[DFT-PBE] Sr3BaF8 (Pm-3m, no. 221): electron effective mass m* = 0.52 m_0
[DFT-r2SCAN] AlGa5Sb4As2 (C2, no. 5): electron effective mass m* = 0.04 m_0